First-principles data

[PBEsol] Mg2CuZnO4 (magnesium copper zinc oxide) (space group Pmmm): average bond length from Cu to its 6 closest atoms = 2.116 Å